First-principles data

| Crystal | Symmetry | System | Theory | Remark | Result |
|---|---|---|---|---|---|
| simple hexagonal graphite (carbon) | - | B_C defect, 1 in 36 | r2SCAN+rVV10 | - | unit-cell edge length a 2.468 Å; unit-cell parameter c 3.498 Å; average distance from the impurity site to the 3 nearest atoms 1.479 Å; relative change in volume per atom 0.935 % |
| NbIrIn | P-62m | (10-10) surface, 6.7 Å film | PBEsol+DMFT | - | largest screened d-shell local moment in the paramagnetic phase 0.370 Bohr magnetons; largest instantaneous d-shell magnetic moment 1.846 Bohr magnetons; QP mass enhancement 1.166 |
| Al1 Mn1 Pt1 Ti1 | F-43m | Sc_Ti defect, 1 in 8 | r2SCAN+rVV10 | doubtful: the run may have ended in a false, metastable or unconverged electronic or spin state | energy of substitution 1.7 eV |
| F6 Fe1 Mg1 Sn1(100) slab | C2 | 10.5 Å film | DFT-PBEsol | - | γ_surf 0.4 J/m2 |
| Ge3 Ni6 Si1 Ti1 | P-6m2 | - | LAK | - | DOS near EF (about ±0.4 eV) 0.556 states/eV per atom |
| Al4 C8 Sb1 Ti11 | Aem2 | far pair | r2SCAN+SOC | doubtful: it includes the strain energy of another functional's geometry | pair interaction energy E_int (negative values indicate attraction) 0.212 eV |
| Mg2 O6 Ti1 Zr1 | P21/c | - | DFT-HSE06 | - | effective mass of electrons 1.11 m0 |
| Ni5 Pt3 Si4 | I-42m | - | r2SCAN+rVV10 | - | volume 13 A^3/atom |
| AgCd2AlS4 | I-42m | Sn substituting for Al, 1 in 4 | DFT-PBEsol | - | energy of substitution 2.6 eV |
| Ir10 Nb1 Zr1 | C2/m | - | AM05 | doubtful: it includes the strain energy of another functional's geometry | E_f -0.4 eV per atom |
| Ag2 K1 P1 Se4(100) slab | I-42m | 6.8 Å film | DFT-r2SCAN | - | γ_surf 0.2 J/m2 |
| Co2 Ni1 Si3 | P-3m1 | - | DFT-r2SCAN | - | volume 10 A^3/atom |
| Mg8 Se1 Te7 | Pmm2 | - | DFT-PBEsol | - | calculated band-gap energy 2.1 eV |
| Pb2SnS3 | - | (100) film, about 8 Å thick ({110} on the underlying cubic axes), with Zn for the outermost Pb | DFT-HSE06 | - | calculated Eg^dir 1.356 eV |
| Pd1 Si2 Ti2 | P4/mbm | neutral V_Pd defect, 30-atom cell | HSE12s | - | DOS near EF (about ±0.4 eV) 0.434 states/eV per atom |
| Ba4Ge2O | P21/m | Pb substituting for Ge (site 1 of 2), 1 in 8 | DFT-r2SCAN | - | energy of substitution -0.2 eV |